Task: estimate the ωB97M-V/SMD//B3LYP-D4 result for neutral Si–Sn bond hydrolysis in SiH3–SnH3 (SiGeSn cluster model) in water (pure water, 3 explicit water molecules added, direct reaction, no adduct formed) (remark: this method missed its lab check).
Answer: E_elec(RC) rel. to isolated reactants -18.9 kJ/mol, electronic energy of the first transition state relative to the separated reactants (Si-O forms, Si-Sn breaks and H transfer) 50.6 kJ/mol, electronic energy of the reaction intermediate (bond broken, new group bound to the centre) relative to the isolated reactants 22.6 kJ/mol, electronic energy of the second transition state (2 hydrogen transfers) with respect to the isolated reactants 46.0 kJ/mol and ΔE_el(separated reactants → product complex) -64.8 kJ/mol